Computed values

La2Ni2Cu intermetallic (P4/mbm) by DFT-r2SCAN → interband ε2 (3 eV) 12, interband ε2 (5 eV) 6.9
RhAu3Zn4 intermetallic (P4/mmm) by DFT-r2SCAN → interband ε2 (0.5 eV) 89, interband ε2 (0.75 eV) 55, interband ε2 (1 eV) 41, interband ε2 (1.25 eV) 29, interband ε2 (1.5 eV) 20, interband ε2 (2 eV) 12
Ca2Au3Ga4Bi intermetallic (P-4m2) by DFT-r2SCAN → interband ε2 (0.5 eV) 75, interband ε2 (0.75 eV) 68, interband ε2 (1 eV) 41, interband ε2 (1.25 eV) 30, interband ε2 (1.5 eV) 23, interband ε2 (2 eV) 17
Ba2ZnAl2 intermetallic (Immm) by DFT-r2SCAN → interband ε2 (0.5 eV) 32, interband ε2 (0.75 eV) 17, interband ε2 (1 eV) 15, interband ε2 (1.25 eV) 13, interband ε2 (1.5 eV) 15, interband ε2 (2 eV) 13
Ba3Ag2In4 intermetallic (C2/m) by DFT-r2SCAN → interband ε2 (0.5 eV) 38, interband ε2 (0.75 eV) 23, interband ε2 (1 eV) 22, interband ε2 (1.25 eV) 28, interband ε2 (1.5 eV) 27, interband ε2 (2 eV) 17
Ba3Ge2Bi3 (C2/m) by r2SCAN+rVV10 → interband ε2 (3 eV) 9.7, interband ε2 (5 eV) 7.0
Zr3PtCu2Al3 (P-62m) by DFT-r2SCAN → interband ε2 (0.5 eV) 38, interband ε2 (0.75 eV) 41, interband ε2 (1 eV) 34, interband ε2 (1.25 eV) 34, interband ε2 (1.5 eV) 25, interband ε2 (2 eV) 21
ordered W0.25Mo0.75Te0.5S1.5 (P-6m2) by r2SCAN+rVV10 → interband ε2 (0.5 eV) 0.03, interband ε2 (0.75 eV) 0.19, interband ε2 (1 eV) 4.3, interband ε2 (1.25 eV) 2.7, interband ε2 (1.5 eV) 4.5, interband ε2 (2 eV) 8.2
Zr2Au6In intermetallic (C2/m) by DFT-r2SCAN → interband ε2 (3 eV) 15, interband ε2 (5 eV) 12
erbium silicide ErSi2 (Cmcm) by DFT-r2SCAN → interband ε2 (0.5 eV) 51, interband ε2 (0.75 eV) 25, interband ε2 (1 eV) 16, interband ε2 (1.25 eV) 14, interband ε2 (1.5 eV) 17, interband ε2 (2 eV) 14
strontium lanthanum zinc arsenide Sr2LaZn2As4 (C2/m) by r2SCAN+rVV10 → interband ε2 (0.5 eV) 0.01, interband ε2 (0.75 eV) 0.11, interband ε2 (1 eV) 0.49, interband ε2 (1.25 eV) 1.2, interband ε2 (1.5 eV) 2.7, interband ε2 (2 eV) 3.9
Mg3Pd3Zn2 intermetallic (Immm) by DFT-r2SCAN → interband ε2 (0.5 eV) 72, interband ε2 (0.75 eV) 65, interband ε2 (1 eV) 42, interband ε2 (1.25 eV) 29, interband ε2 (1.5 eV) 19, interband ε2 (2 eV) 9.8
YMn6Ga2Sn4 intermetallic (P6/mmm) by DFT-r2SCAN → interband ε2 (3 eV) 12, interband ε2 (5 eV) 9.7
ScMg2Zn3 intermetallic (P4/mmm) by DFT-r2SCAN → interband ε2 (0.5 eV) 70, interband ε2 (0.75 eV) 53, interband ε2 (1 eV) 63, interband ε2 (1.25 eV) 44, interband ε2 (1.5 eV) 27, interband ε2 (2 eV) 18
molybdenum germanide MoGe2 (P6222) by DFT-r2SCAN → interband ε2 (0.5 eV) 5.2, interband ε2 (0.75 eV) 11, interband ε2 (1 eV) 19, interband ε2 (1.25 eV) 31, interband ε2 (1.5 eV) 36, interband ε2 (2 eV) 27
BaPtZn intermetallic (P63/mmc) by DFT-r2SCAN → interband ε2 (3 eV) 11, interband ε2 (5 eV) 3.1
Mg3Rh2AgIn3 intermetallic (P-62m) by DFT-r2SCAN → interband ε2 (0.5 eV) 95, interband ε2 (0.75 eV) 44, interband ε2 (1 eV) 28, interband ε2 (1.25 eV) 18, interband ε2 (1.5 eV) 13, interband ε2 (2 eV) 16
YPt4Zn2Al (R-3m) by DFT-r2SCAN → interband ε2 (0.5 eV) 83, interband ε2 (0.75 eV) 50, interband ε2 (1 eV) 39, interband ε2 (1.25 eV) 26, interband ε2 (1.5 eV) 25, interband ε2 (2 eV) 16
niobium ruthenium germanide Nb4Ru7Ge6 (Im-3m) by DFT-r2SCAN → interband ε2 (3 eV) 27, interband ε2 (5 eV) 11
Sr3SbSe4 (I4/mmm) by r2SCAN+rVV10 → interband ε2 (0.5 eV) 1.6, interband ε2 (0.75 eV) 0.40, interband ε2 (1 eV) 0.22, interband ε2 (1.25 eV) 0.12, interband ε2 (1.5 eV) 0.06, interband ε2 (2 eV) 0.02
palladium platinum antimonide PdPt6Sb2 (Immm) by DFT-r2SCAN → interband ε2 (3 eV) 13, interband ε2 (5 eV) 7.9
Zr8Cu3Zn intermetallic (P4/mmm) by DFT-r2SCAN → interband ε2 (0.5 eV) 58, interband ε2 (0.75 eV) 48, interband ε2 (1 eV) 40, interband ε2 (1.25 eV) 35, interband ε2 (1.5 eV) 30, interband ε2 (2 eV) 21
BaSrMgAl intermetallic (F-43m) by DFT-r2SCAN → interband ε2 (3 eV) 4.3, interband ε2 (5 eV) 2.4
Pd3Pt4In intermetallic (C2/m) by DFT-r2SCAN → interband ε2 (3 eV) 10, interband ε2 (5 eV) 4.9